Computed values

The O–O complex (OC–OC) in 3C-silicon carbide in F-43m (3C host, defect with charge +2 and Cs point-group symmetry) was studied in r2SCAN meta-GGA, where its average O–Si bond length (3 bonds) for the defect O atom closer to its nearest Si equals 1.809 Å, its mean bond length d_O–Si over 3 bonds of the defect O whose shortest bond to Si is the longer of the two equals 1.865 Å and its net μ_spin equals 0 μ_B.